a-InGaZnO4 at a low density of 5.24 g/cm³, O atom (bonded to 1 In and 3 Zn; 2.97 Å from the defect) at an O vacancy (charge +2; the missing O was bonded to 1 In, 1 Ga and 1 Zn; nearest metals In at 2.2 Å, Zn at 2.2 Å, Ga at 2.8 Å, Zn at 3.1 Å and In at 3.5 Å) | LAK on r2SCAN geometries (remark: such values missed their lab check; a learned potential made the glass; includes a lasting rearrangement of the glass) | ¹⁷O quadrupolar coupling constant C_Q 2.88 MHz